We ran hybrid DFT (HSE06) on Cd3Te2Se [Cmc21] (remark: doubtful: it includes the strain energy of another functional's geometry) and found that its CdSe–CdTe mixing energy (P63mc endmembers as reference) is 6.247 meV per atom.